Computed values

Measurements on unstrained AlP (phase not stated) find a band gap of 2.5 eV (indirect, at low temperature). According to LDA, wurtzite aluminum monophosphide in P63mc (biaxial ε∥ = +1.6%, (0001) plane) has a calculated band gap of 1.85 eV.